First-principles data

PBEsol gives neutral hydrogen at an interstitial site (H_i) in RuIr (space group #123) (cell size N_atoms = 32) a greatest distance moved by any host atom of 0.046 Å.

r²SCAN+rVV10 predicts that neutral helium at an interstitial site (He_i) in MgO (magnesia) (cell size N_atoms = 32) has a greatest distance moved by any host atom of 0.105 Å.

PBEsol predicts that a neutral H interstitial in Se (space group P3121) (27-atom cell) has a greatest distance moved by any host atom of 0.385 Å.

PBEsol predicts that neutral hydrogen at an interstitial site (H_i) in SnSSe (space group #109) (cell size N_atoms = 24) has a greatest distance moved by any host atom of 0.176 Å.

PBE+D3(BJ) predicts that a neutral Se interstitial in ZrTiSe4 (space group P2/m) (24-atom cell) has a greatest distance moved by any host atom of 0.283 Å.

PBE gives the neutral oxygen vacancy (V_O) (next to 1 Hf) in ordered PbHf0.5Ti0.5O3 (space group #99) (cell size N_atoms = 30) a greatest distance moved by any host atom of 0.552 Å.

PBEsol gives a neutral H interstitial in Ge3Si6C (space group Cm) (30-atom cell) a greatest distance moved by any host atom of 0.599 Å.

r2SCAN gives neutral interstitial aluminum (Al_i) in Ga5AlSb6 (space group #156) (cell size N_atoms = 36) a greatest distance moved by any host atom of 0.227 Å.

PBE predicts that a neutral gallium antisite on the platinum site (Ga_Pt) in B20 PtGa (cell size N_atoms = 32) has a greatest distance moved by any host atom of 0.154 Å.

PBE+D3(BJ) predicts that a neutral Se interstitial in In4Se3S (space group P3m1) (32-atom cell) has a greatest distance moved by any host atom of 1.684 Å.

r²SCAN+rVV10 predicts that a neutral O interstitial in C (space group Fmmm) (48-atom cell) has a greatest distance moved by any host atom of 0.152 Å.

PBEsol predicts that neutral hydrogen at an interstitial site (H_i) in NaS (sodium disulfide) (space group #157) (cell size N_atoms = 36) has a greatest distance moved by any host atom of 0.633 Å.

PBE gives the neutral scandium vacancy (V_Sc) in ScAlCS (space group #25) (cell size N_atoms = 32) a greatest distance moved by any host atom of 0.428 Å.

PBE predicts that a neutral Si vacancy (site 1 of 3) in Si5C2Ge3 (space group C2) (30-atom cell) has a greatest distance moved by any host atom of 0.685 Å.

PBE gives neutral lithium at an interstitial site (Li_i) in ordered In0.5Al0.5N (space group #156) (biaxially strained by +1.5% in the (0001) plane (ordered-cell indices), supercell of 36 atoms) a greatest distance moved by any host atom of 0.103 Å.

r2SCAN predicts that neutral interstitial titanium (Ti_i) in FeB-type titanium monosilicide (space group #62) (cell size N_atoms = 32) has a greatest distance moved by any host atom of 2.246 Å.

r2SCAN predicts that a neutral C interstitial in wurtzite InN (space group P63mc) (36-atom cell) has a greatest distance moved by any host atom of 0.915 Å.

PBE gives the neutral titanium vacancy (V_Ti) in Pb3ZrTi2O9 (space group #35) (cell size N_atoms = 30) a greatest distance moved by any host atom of 1.098 Å.

PBE gives a neutral O interstitial in β-ZrSi (space group Cmcm) (24-atom cell) a greatest distance moved by any host atom of 0.159 Å.

rev-vdW-DF2 gives neutral oxygen at an interstitial site (O_i) in SiC (silicon carbide) (space group #187) (cell size N_atoms = 36) a greatest distance moved by any host atom of 1.305 Å.

LDA predicts that neutral interstitial chlorine (Cl_i) in ordered CsCl0.5I0.5 (space group #166) (cell size N_atoms = 28) has a greatest distance moved by any host atom of 0.345 Å.

r2SCAN predicts that neutral oxygen at an interstitial site (O_i) in ordered Zr0.5Ti0.5H2 (space group #12) (cell size N_atoms = 24) has a greatest distance moved by any host atom of 2.270 Å.

r2SCAN predicts that neutral copper at an interstitial site (Cu_i) in GeSi5C6 (space group #156) (cell size N_atoms = 48) has a greatest distance moved by any host atom of 0.118 Å.

PBEsol predicts that neutral interstitial zinc (Zn_i) in CaZnO2 (space group #156) (cell size N_atoms = 36) has a greatest distance moved by any host atom of 2.096 Å.